Simulation summary

According to PBEsol, the band of the C-C stretch of CH bonded to two C and Hf (mixed with the bend of CH bonded to two C and Hf; the 2nd highest in wavenumber of 3 such; 6 modes per cell) at the reacting site after the step O-H* + Hf(MeCp)2Me(OMe) → O-Hf(MeCp)2(OMe)* + CH4 on OH-terminated α-cristobalite SiO₂(101) with 4.9 single Si-OH groups per nm² (lateral cell size 1.6 nm²) (remark: such values missed their lab check in r2SCAN+rVV10; the product may have lower forms) has an intensity-weighted centroid of the harmonic frequencies of 1383 cm⁻¹.

At the r²SCAN+rVV10 level, the band of the antisymmetric deformation of GeH3 bonded to Ge (2 modes per cell) at the reacting site before the step GeH3* → GeH* + H2(g) (at two bonded surface atoms (Ge-GeH3 and Ge-H)) on otherwise H-terminated Si(110) (lateral cell size 1.3 nm²) shows an intensity-weighted centroid of the harmonic frequencies of 877 cm⁻¹ and a ν̃_harm with H replaced by ²H of 623 cm⁻¹.